When rhombohedral ThMg$_{3}$Ru$_{4}$ (R$\bar{3}$m) is calculated with DFT (r2SCAN), the enthalpy of formation is -0.1 eV/atom.
We ran r²SCAN+rVV10 on orthorhombic ThB$_{2}$C (Cmmm) and found that its enthalpy of formation is -0.5 eV/atom.
We ran r²SCAN+rVV10 on tetragonal MgIn (P4/mmm) and found that its bulk modulus K is 50 GPa.
When trigonal Y$_{7}$Cu$_{2}$P$_{3}$S$_{5}$ (P3m1) is calculated with DFT (r2SCAN), the middle principal plasma frequency normalised by the highest is 1, the integrated solar absorptance A$_{sol}$ of an optically flat surface is 52 %, the visible light transmission (VLT) at 10 nm film thickness is 59 %, the LSPR quality factor −ε′/ε″ (λ = 633 nm) is 0.00, the optical reflectivity at a wavelength of 633 nm is 33 % and the ΔR between polarizations at 633 nm is 18 points.
We ran HSE06, with r²SCAN's spin-orbit correction on hexagonal BaGa$_{2}$O$_{4}$ (P6$_{3}$) and found that its calculated bandgap of the photodiode absorber is 4.83 eV.
When CaTa6O12 (Imm2) is calculated with DFT (r2SCAN), the middle principal plasma frequency normalised by the highest is 0.93, the integrated solar absorptance A$_{sol}$ of an optically flat surface is 76 %, the visible light transmission (VLT) at 200 nm film thickness is 5 %, the LSPR quality factor −ε′/ε″ (λ = 555 nm) is 0.00, the optical reflectivity at a wavelength of 555 nm is 22 % and the ΔR between polarizations at 555 nm is 9 points.
We ran DFT (r2SCAN) on hexagonal ordered Mg$_{0.25}$Zn$_{0.75}$O (P6$_{3}$mc) and found that its enthalpy of formation is -1.9 eV/atom.
When GeS2F12 (Pnnm) is calculated with hybrid DFT (HSE06), the calculated direct gap E$_{g}$^dir is 7.01 eV.
When rhombohedral TbFeO$_{3}$ (R3c) is calculated with r²SCAN+U, the piezoelectric charge coefficient d$_{33}$ along the direction of its maximum is 23.9 pC/N, the maximum longitudinal piezoelectric stress coefficient is 3.29 C/m2, the max. clamped-film piezoelectric constant e31,f is 1.08 C/m2, the d$_{h}$ is 18.1 pC/N, the minimum principal piezoelectric strain coefficient for a field along the polar axis is -2.9 pC/N and the largest shear piezoelectric strain constant is 19.0 pC/N.
We ran Boltzmann equation in PET-MAD, on a structure that the potential relaxed and DFT didn't on trigonal ZnAlON (P3m1) (temperature: 300, grain: 20) and found that its MLIP-BTE fraction of phonon thermal conductivity arising from intermode tunneling at 300 K is 0.26 %, its four-phonon scattering fraction for heat-carrying phonons at 300 K (BTE, MLIP) is 4.6 %, its κ-weighted median phonon MFP (MLIP, BTE, 300 K) is 152.8 nm, its κ$_{lat}$ (a axis, 300 K, MLIP-BTE) is 54.03 W/m-K, its MLIP-based phonon thermal conductivity in the b direction at 300 K from Boltzmann transport theory is 54.03 W/m-K and its κ$_{ph}$ ∥ c (300 K, BTE, ML potential) is 23.87 W/m-K.
When triclinic Pb$_{7}$Bi$_{4}$Te$_{11}$Se$_{2}$ (P$\bar{1}$) is calculated with DFT (r2SCAN), the enthalpy of formation is -0.4 eV/atom.
We ran r²SCAN+rVV10 on orthorhombic In$_{3}$Ir$_{5}$S$_{12}$ (Imma) and found that its magnetic moment is 0.0 Bohr magnetons per atom.
When hexagonal Ca$_{2}$GaSiAs (P6$_{3}$/mmc) is calculated with hybrid DFT (HSE06), the enthalpy of formation is -0.7 eV/atom.
We ran linear response in PBEsol on orthorhombic Li$_{2}$PdH$_{3}$ (Immm) and found that its electron-phonon interaction constant λ is 0.70.
When tetragonal HgAl$_{2}$GeAs$_{4}$ (I$\bar{4}$2m) (temperature: 300, grain: 50) is calculated with Boltzmann equation in PET-MAD, on a structure that the potential relaxed and DFT didn't, the κ$_{l}$,avg (grain size 50 nm, 300 K, MLIP-BTE) is 3.12 W/m-K.
When AsGaInLiTe₂ (Imm2, No. 44) is calculated with r²SCAN+rVV10, the bulk modulus K is 39 GPa.
We ran hybrid DFT (HSE06) on GaV2O4F (C2/m) (temperature: 300) and found that its four-phonon scattering fraction for heat-carrying phonons at 300 K (BTE, HSE06) is 3.6 % and its Λ$_{50}$ at 300 K (phonon BTE, HSE06) is 44.8 nm.
We ran DFT (r2SCAN) on rhombohedral Ir$_{3}$Bi$_{2}$S$_{2}$ (R$\bar{3}$m) and found that its bulk modulus K is 114 GPa.
We ran DD-r²SCANH with spin-orbit coupling on tetragonal NaZnP (P4/nmm) and found that its offset of the lowest direct gap above the band gap computed with DD-r²SCANH is 0.00 eV.
We ran DFT (r2SCAN) on cubic LuRh$_{2}$In (Fm$\bar{3}$m) and found that its shear modulus μ is 70 GPa and its elastic modulus (E) is 183 GPa.
When γ-WO$_{3}$ is calculated with r²SCAN+U (remark: without LO-TO splitting), the ω$_{max}$(Γ) is 1075 cm⁻¹.
We ran DFT (r2SCAN) on a (01$\bar{1}$3)-oriented surface of trigonal Ba$_{2}$Mg$_{4}$Bi$_{3}$Sb (P3m1) and found that its surface energy is 0.5 J/m^2.
We ran HSE06, of the electrons alone, at long wavelengths on trigonal Mg$_{2}$GaAl$_{3}$C$_{4}$ (P$\bar{3}$m1) and found that its refraction index is 2.727 and its refractive index anisotropy (Δn) is 0.173.
We ran DFT (r2SCAN) on BaSnF₆ (R3̄) and found that its shear modulus μ is 26 GPa and its elastic modulus (E) is 65 GPa.
When cubic MoCoGa (F$\bar{4}$3m) is calculated with DFT (r2SCAN), the volume per atom is 14 A^3/atom.
When orthorhombic FeAsO$_{4}$ (Cmmm) (temperature: 300) is calculated with r²SCAN+U (remark: without scattering by spins), the largest principal value of the r2SCAN+U BTE lattice thermal conductivity tensor at 300 K is 32.64 W/m-K, the κ$_{l}$,avg (300 K, isotopically pure, BTE, r²SCAN+U) is 24.91 W/m-K, the lattice thermal conductivity along the a axis at 300 K from the Boltzmann transport equation with r2SCAN+U is 13.32 W/m-K, the b-axis lattice thermal conductivity κ$_{l}$ at T = 300 K from Boltzmann transport theory at the r²SCAN+U level is 28.55 W/m-K and the c-axis lattice thermal conductivity at 300 K from the Boltzmann transport equation with r2SCAN+U is 32.64 W/m-K.
When tetragonal ScTh$_{4}$O$_{4}$S$_{5}$ (I4/mmm) is calculated with DFT (r2SCAN), the lowest of the three principal plasma energies is 0.66 eV, the middle principal plasma frequency normalised by the highest is 1, the integrated solar absorptance A$_{sol}$ of an optically flat surface is 78 %, the LSPR quality factor −ε′/ε″ (λ = 1064 nm) is 0.00, the optical reflectivity at a wavelength of 1064 nm is 7 % and the ΔR between polarizations at 1064 nm is 11 points.
We ran r²SCAN+D4 on orthorhombic HgV$_{2}$O$_{6}$ (Pbcn) and found that its magnetic moment is 0.0 Bohr magnetons per atom.
When a (01$\bar{1}$5)-oriented surface of rhombohedral Na$_{2}$YScSeS$_{3}$ (R3m) is calculated with DFT (r2SCAN), the surface energy is 0.6 J/m^2.
We ran DFT (r2SCAN) on defect chalcopyrite MnGa$_{2}$S$_{4}$ and found that its shear modulus μ is 24 GPa and its elastic modulus (E) is 62 GPa.
When HfTaWSn (Cmcm) is calculated with DFT (PBEsol), the enthalpy of formation is -0.2 eV/atom.
We ran hybrid DFT (HSE06) on Co4Ge3Sb6Te3 (R-3) and found that its calculated band gap is 1.0 eV.